| Compound | System | Functional | Remark | Largest Hirshfeld spin of one atom, on N (charge state +1) [μB] |
|---|---|---|---|---|
| N on O's site with added F near the interface of amorphous Al2O3 on amorphous InGaZnO4 | 0.2 Å into the amorphous InGaZnO4 from interface 1 | HSE06 | one site in one model; its depth differs with its charge | 0.53 |